Calculated properties

r2SCAN+rVV10 gives a surface Al atom (bonded to F and 3 O, and to N of the adsorbate; 1.6 Å below the adsorbate-free surface's top heavy atom) beside intact adsorbed SiH(NMe2)3 on a-Al2O3 with F coverage of 7.2 nm⁻² (coverage 0.90 per nm²) (remark: one small patch, and a learned potential made the glass; the surface is metastable, as it has a lower form) an Al–F bond length of 1.83 Å, a d_min(Al–O) of 1.83 Å, a longest Al–O bond length of 1.94 Å and a surface–adsorbate Al–N bond length of 2.02 Å.